## TiNb2Mo3 (space group Amm2), (110) surface, 7.8 Å film
r²SCAN results
mean distance to the nearest neighbour: 2.598 Å
distance between the film's outermost nuclei: 6.363 Å
shortest distance between two atoms: 2.475 Å

## monoclinic CGe₆SiSn₄ (space group #8)
r²SCAN results
mean distance from C to its 4 nearest neighbours: 2.085 Å
mean distance from Si to its 4 nearest neighbours: 2.446 Å

## tetragonal InSe₄Sn₂(110) surface (space group #122), 3.5 Å thick
PET-MAD-S 1.6 (machine-learned potential) results
surface energy: 0.42 J/m²

## ilmenite-type ZnTiO3 (space group R-3), (10-11) surface, 4.2 Å film
HSE results
calculated smallest direct gap: 4.886 eV
observed: bulk ZnTiO3 (R-3): band gap = 3.06 eV